HSE06 hybrid DFT run on cassiterite (SnO2), aluminum-for-tin substitution complexed with a missing oxygen atom, charge +2, spin 1/2, about Cs symmetry, nucleus: Sn with 6 O at 2.04 to 2.08 Å, 4.63 Å from the atom with the most spin (remark: the isotropic part lacks core polarization) finished: smallest-magnitude ¹¹⁹Sn A-tensor principal component = 12.9 MHz, intermediate-magnitude principal value of the ¹¹⁹Sn hyperfine tensor = 12.9 MHz, largest-magnitude principal value of the ¹¹⁹Sn hyperfine tensor = 13.8 MHz